{"compound": "methylated amorphous SiO2 (a model of SiOCH), with 2.8 Si-CH3 and 1.4 OH per nm², carrying the product of O-H* + Mo(NMe2)4 → O-Mo(NMe2)3* + HNMe2", "system": "reaction Mo(NMe2)3* + H2 → MoH(NMe2)2* + HNMe2, 1.45 nm² supercell, gas pressure 10 Pa", "method": "transition-state theory on HSE06-D3(BJ)//r²SCAN+rVV10", "remark": "not checked against measurements; a structure isn't fully relaxed; one patch of a glass that a learned potential made; the reference surface isn't in its lowest form; the reference surface relaxed to a lower form; the slab may have a lower form", "log10 k_r (reverse reaction, k_r in s⁻¹) at 250 °C": 3.0, "Arrhenius activation energy for product desorption into the gas phase at 250 °C [eV]": 0.66, "common logarithm of k_des in s⁻¹ for the volatile product at 250 °C": 10.9}
{"compound": "clean TiN (100) facet", "system": "reaction [C4H9S]* + TiBr4 → Br* + [C4H9S]TiBr3 at a full inhibitor layer of butanethiol (bound by BuSH → C4H9S* + ½ H2; 5.6 per nm²), 1.78 nm² supercell, gas pressure 10 Pa", "method": "transition-state theory on optB88-vdW//r²SCAN+rVV10", "remark": "not checked against measurements; a higher saddle may lie on the way; from a constrained structure, not a true saddle; other bonds change too; the reference layer relaxed to a lower form; the top may be a constrained point on the way into the layer; with estimated vibrations", "log10(net TOF / s⁻¹) at 250 °C, without competing reactions": -25.8, "log10(net TOF / s⁻¹) at 400 °C, without competing reactions": -20.3, "log10(net TOF / s⁻¹) at 550 °C, without competing reactions": -16.8}
{"compound": "amorphous HfO₂ with 6.7 OH sites per square nanometer on which Ru(PhEt)(Et-chd) has chemisorbed by Ru-O bond formation and H transfer from surface O-H to the Et-chd ligand", "system": "reaction Ru(PhEt)(Et-chd·H)* + H2 → Ru(Et-chd·H)(H2)* + PhEt (with further changes of bonds), 1.19 nm² supercell, gas pressure 10 Pa", "method": "transition-state theory on ωB97M-V//r²SCAN+rVV10", "remark": "not checked against measurements; a lower path may exist; one patch of a glass that a learned potential made; other bonds change too; the precursor's own reaction is doubtful; the saddle covers only part of the step; with estimated vibrations", "log10(net TOF / s⁻¹) at 150 °C, without competing reactions": -12.8, "log10(net TOF / s⁻¹) at 250 °C, without competing reactions": -9.8, "log10(net TOF / s⁻¹) at 350 °C, without competing reactions": -7.7, "log10(net TOF / s⁻¹) at 450 °C, without competing reactions": -6.3}
{"compound": "clean W(110)", "system": "reaction Hf(NMe2)4 → C8H23HfN4* + H* (by C-H scission; Hf(NMe2)4 = tetrakis(dimethylamido)hafnium) at a full inhibitor layer of CF3C2H4SH (bound by CF3C2H4SH → C3H4SF3* + ½ H2; 6.1 per nm²), 1.48 nm² supercell, gas pressure 10 Pa", "method": "transition-state theory on optB88-vdW//r²SCAN+rVV10", "remark": "not checked against measurements; from a constrained structure, not a true saddle; with estimated vibrations", "Arrhenius activation energy referenced to the adsorbed state at 250 °C [eV]": 8.10, "log10 of the forward rate constant from the adsorbed state (s⁻¹) at 250 °C": -69.6, "log10 of the reactive sticking coefficient at 250 °C": -81.7}